Computed values

According to DFT (r2SCAN), LaSBr (lanthanum sulfobromide) (P2_1/c) has a shear modulus of 18 GPa and a Young's modulus of 47 GPa.

At the DFT (r2SCAN) level, Z-phase CrNTa (P4/nmm) shows a shear modulus of 180.4 GPa and a Young's modulus of 442 GPa.

According to r²SCAN+rVV10, HgK2Se4Sn (I-42m) has a shear modulus of 15 GPa and a Young's modulus of 38 GPa.

According to DFT (r2SCAN), GaRh2V (Fm-3m) has a shear modulus of 68 GPa and a Young's modulus of 183 GPa.